First-principles data

1. rhombohedral Sr3LaIr8 (space group R3m): r²SCAN resistivity times mean free path along worst axis 19.8 ×10⁻¹⁶ Ω m², spin polarisation of current 23 %
2. Ta2ZnAl (space group Amm2): r²SCAN states at the Fermi level per eV per atom of its element (Ta 5d) 0.74, states at the Fermi level per eV per atom of its element (Zn 3d) 0.015, states at the Fermi level per eV per atom of its element (Al 3p) 0.15
3. monoclinic Na4MnGe2Se6 (space group C2): HSE06 calculated least direct gap 2.74 eV
4. hexagonal Ca2YMg6 (space group P6/mmm): r²SCAN wavelength (dip in reflectance) 570 nm, reflectance (dip in reflectance) 61 %
5. rhombohedral Na3LiFeH6 (space group R-3m): r²SCAN formation energy -0.3 eV/atom
6. triclinic Ba2SmMoO6 (space group P-1): r²SCAN+U field gradient Vzz (Ba) 4.09 ×10²¹ V/m², field gradient's asymmetry (Ba) 0.70, quadrupole coupling size (Ba) 23.3 MHz, highest NQR line (Ba) 12.6 MHz, field gradient Vzz (Mo) 7.07 ×10²¹ V/m², field gradient's asymmetry (Mo) 0.13
7. tetragonal Na2SrNp2O7 (space group I4/mmm): r²SCAN magnetic moment 0.0 μB/atom
8. monoclinic Tl3Sr2UTe6 (space group C2/m): r²SCAN+rVV10 bulk over shear modulus 1.81, longitudinal sound speed 2.72 km/s, transverse sound speed 1.53 km/s, mean sound speed 1.70 km/s, Debye temperature 153 K, minimum lattice thermal conductivity 0.29 W/(m K)